[BEEF-vdW] IrLa₃Pd₂Sn₃ (space group #189), (101̄0) slab, film thickness 19.6 Å: electron work function = 2.9 eV